DFT results

[r2SCAN+rVV10] K2PtTe2 (Immm): modulus of rigidity = 13 GPa, elastic modulus (E) = 33 GPa
[r2SCAN+U (on a learned potential's structures, which DFT didn't relax again where its forces were small, with any size correction from that potential's own relaxations)] TlMnF3 (Pm-3m), ion: F, by: vacancy, directions: 1: E_m(V_F) along the lowest-barrier path = 0.43 eV
[r2SCAN+U] monoclinic MoCo3Ac4O12 (P21/c): cell volume per atom = 13.3 A^3/atom
[r²SCAN] orthorhombic Al17Zn2Hf4Li (Cmmm): incompressibility = 101 GPa